First-principles data

With DD-PBE0 on HSE06 geometries, we obtain for interstitial F next to interstitial H in alpha-quartz SiO2 (P3221) (charge -1, spin 1/2, about C1 symmetry, nucleus: O with 2 Si at 1.61 Å, 2.31 Å from the atom with the most spin) (remark: this charge is never the stable one) an isotropic part of the ¹⁷O hyperfine tensor of -29.9 MHz, an axial component of the ¹⁷O hyperfine tensor, (A∥ − A_iso)/2 of -4.40 MHz, an oxygen-17 quadrupole coupling constant (QCC) of -5.64 MHz and a local spin population from Voronoi analysis of 0.025 electrons.
Calculations on an oxygen divacancy (V_O–V_O) in monoclinic HfO2 (charge -3, spin 1/2, on the O site with 4 Hf at a mean 2.20 Å and the O site with 4 Hf at a mean 2.20 Å, about Ci symmetry, nucleus: O with 3 Hf at 2.03 to 2.15 Å, 3.58 Å from the atom with the most spin, mean of 2 alike) with DD-PBE0 on HSE06 geometries yield an isotropic part of the ¹⁷O hyperfine tensor of -3.47 MHz, an axial component of the ¹⁷O hyperfine tensor, (A∥ − A_iso)/2 of -0.71 MHz, an oxygen-17 quadrupole coupling constant (QCC) of -0.79 MHz and a local spin population from Voronoi analysis of 0.014 electrons.
With r²SCAN on HSE06 geometries, we obtain for a Cu atom occupying a Ti lattice site (Cu_Ti) in rutile TiO2 (charge 0, spin 3/2, about C1 symmetry, nucleus: O with 3 Ti at 1.93 to 2.03 Å, 4.58 Å from the atom with the most spin, mean of 2 alike) (remark: a lower, rearranged state exists; in a test radical the isotropic part was over 25% off the all-electron value) an isotropic part of the ¹⁷O hyperfine tensor of -1.94 MHz and an axial component of the ¹⁷O hyperfine tensor, (A∥ − A_iso)/2 of -1.92 MHz.
With DD-PBE0 on HSE06 geometries, we obtain for a C atom occupying an O lattice site (C_O) in MgO (charge -1, spin 1/2, about D3d symmetry, nucleus: O with 6 Mg at 2.10 to 2.11 Å, 5.95 Å from the atom with the most spin, mean of 6 alike) an isotropic part of the ¹⁷O hyperfine tensor of -0.37 MHz, an axial component of the ¹⁷O hyperfine tensor, (A∥ − A_iso)/2 of -0.16 MHz, an oxygen-17 quadrupole coupling constant (QCC) of 0.10 MHz and a local spin population from Voronoi analysis of 0.001 electrons.
Calculations on an O monovacancy (V_O) in monoclinic ZrO2 (P2_1/c) (charge +1, spin 1/2, on the O site with 3 Zr at a mean 2.09 Å, about C1 symmetry, nucleus: O with 4 Zr at 2.13 to 2.31 Å, 6.09 Å from the atom with the most spin) with r²SCAN on HSE06 geometries (remark: in a test radical the isotropic part was over 25% off the all-electron value) yield an isotropic part of the ¹⁷O hyperfine tensor of -13.5 MHz and an axial component of the ¹⁷O hyperfine tensor, (A∥ − A_iso)/2 of -1.45 MHz.
With r²SCAN on HSE06 geometries, we obtain for a N atom occupying an O lattice site (N_O) in bixbyite Y2O3 (charge +3, spin 1, about C1 symmetry, nucleus: O with 4 Y at 2.24 to 2.35 Å, 2.94 Å from the atom with the most spin) (remark: this charge is never the stable one; in a test radical the isotropic part was over 25% off the all-electron value) an isotropic part of the ¹⁷O hyperfine tensor of -1.49 MHz and an axial component of the ¹⁷O hyperfine tensor, (A∥ − A_iso)/2 of -1.56 MHz.
Calculations on an Ag atom occupying a Zn lattice site (Ag_Zn) in ZnO (charge 0, spin 1/2, about C3v symmetry, nucleus: O with 3 Zn at 1.93 to 1.95 Å and 1 Ag at 2.21 Å, 2.21 Å from the atom with the most spin, mean of 3 alike) with DD-PBE0 on HSE06 geometries yield an isotropic part of the ¹⁷O hyperfine tensor of -8.28 MHz, an axial component of the ¹⁷O hyperfine tensor, (A∥ − A_iso)/2 of -10.4 MHz, an oxygen-17 quadrupole coupling constant (QCC) of 1.06 MHz and a local spin population from Voronoi analysis of 0.060 electrons.
Calculations on the F–vacancy complex (F_O–V_Ge) in argutite (GeO2) (charge -2, spin 1/2, about Cs symmetry, nucleus: O with 2 Ge at 1.91 Å, with the most spin) with DFT-HSE06 yield an isotropic part of the ¹⁷O hyperfine tensor of -51.0 MHz, an axial component of the ¹⁷O hyperfine tensor, (A∥ − A_iso)/2 of -133 MHz, an oxygen-17 quadrupole coupling constant (QCC) of -13.5 MHz, an EFG asymmetry parameter η of 0.86, a local spin population from Voronoi analysis of 0.892 electrons and a s-orbital spin population in the atom's PAW sphere of 0.013 electrons.
Calculations on a vacancy of Al in α-Al2O3 (R-3c) (charge -2, spin 1/2, about C1 symmetry, nucleus: O with 4 Al at 1.86 to 2.04 Å, 2.5 Å from the atom with the most spin) with PBEsol on HSE06 geometries yield an isotropic part of the ¹⁷O hyperfine tensor of -9.67 MHz, an axial component of the ¹⁷O hyperfine tensor, (A∥ − A_iso)/2 of -20.6 MHz and a local spin population from Voronoi analysis of 0.126 electrons.
Calculations on the C–F complex (C_O–F_O) in beta-Ga2O3 (charge 0, spin 1/2, on the O site with 3 Ga at a mean 1.91 Å and the O site with 3 Ga at a mean 1.87 Å, about C1 symmetry, nucleus: O with 3 Ga at 1.84 to 1.95 Å, 2.81 Å from the atom with the most spin) with PBEsol on HSE06 geometries (remark: this charge is never the stable one) yield an isotropic part of the ¹⁷O hyperfine tensor of -27.1 MHz, an axial component of the ¹⁷O hyperfine tensor, (A∥ − A_iso)/2 of -7.60 MHz, an oxygen-17 quadrupole coupling constant (QCC) of 6.24 MHz and a local spin population from Voronoi analysis of 0.054 electrons.
Calculations on Fe on Hf's site in HfZrO4 (Pc) (polar orthorhombic phase, Hf and Zr in alternate (001) planes, charge -1, spin 5/2, about C1 symmetry, nucleus: O with 1 Fe at 1.97 Å, 1 Hf at 2.14 Å and 1 Zr at 2.14 Å, 1.97 Å from the atom with the most spin) with PBEsol on HSE06 geometries yield an isotropic part of the ¹⁷O hyperfine tensor of -10.9 MHz, an axial component of the ¹⁷O hyperfine tensor, (A∥ − A_iso)/2 of -1.77 MHz, an oxygen-17 quadrupole coupling constant (QCC) of 1.76 MHz and a local spin population from Voronoi analysis of 0.185 electrons.
Calculations on the Zn–H complex (Zn_Ga–H_i) in InGaZnO4 (P2/m) (Ga and Zn ordered in rows, charge +1, spin 1/2, about C1 symmetry, nucleus: O with 1 Zn at 1.97 Å and 3 In at 2.17 to 2.19 Å, 2.88 Å from the atom with the most spin) with PBEsol on HSE06 geometries yield an isotropic part of the ¹⁷O hyperfine tensor of -4.55 MHz, an axial component of the ¹⁷O hyperfine tensor, (A∥ − A_iso)/2 of -11.1 MHz, an oxygen-17 quadrupole coupling constant (QCC) of -1.24 MHz and a local spin population from Voronoi analysis of 0.068 electrons.
With DFT-HSE06, we obtain for the Mg–vacancy complex (Mg_In–V_O) in bixbyite In2O3 (charge +2, spin 1/2, on the In site with 6 O at a mean 2.19 Å, about C1 symmetry, nucleus: O with 1 Mg at 2.03 Å and 2 In at 2.26 to 2.27 Å, with the most spin) an isotropic part of the ¹⁷O hyperfine tensor of -53.5 MHz, an axial component of the ¹⁷O hyperfine tensor, (A∥ − A_iso)/2 of -96.6 MHz, an oxygen-17 quadrupole coupling constant (QCC) of -10.4 MHz, an EFG asymmetry parameter η of 0.19, a local spin population from Voronoi analysis of 0.632 electrons and a s-orbital spin population in the atom's PAW sphere of 0.011 electrons.